1. C$_2$H$_{20}$CuLi$_2$N$_6$O$_{22}$P$_6$ (P$\bar{1}$, triclinic): r2SCAN+U+rVV10 average partial charge on hydrogen by Bader partitioning 0.55 e